With PET-OMAD-S+D3(BJ) (machine-learned potential), we obtain for Ga2Al2As3Sb (space group C2) (-3% biaxial strain in the (001) plane) a mean atomic volume of 22.7 Å^3/atom.

With SCAN, we obtain for stannite CdCu2SiTe4 (space group I-42m) an enthalpy of formation of -0.19 eV per atom.